When the (001) surface of diamond cubic Si (space group Fd3̄m) (6.8 Å thick hydrogen-passivated film) is calculated with PBE, the computed minimum direct band gap is 1.688 eV. As measured, bulk Si (Fd-3m) has a smallest direct gap of 3.4 eV (298 K, at Γ).

When wurtzite CdS is calculated with PW91, the computed minimum direct band gap is 1.170 eV. When it is measured, the band gap is 2.42 eV (hexagonal).